r²SCAN gives ordered CuSe₀.₅S₀.₅ (space group I-42d, #122) an avg. Bader charge (Cu) of 0.58 e, an avg. Bader charge (Se) of -0.47 e and an avg. Bader charge (S) of -0.69 e.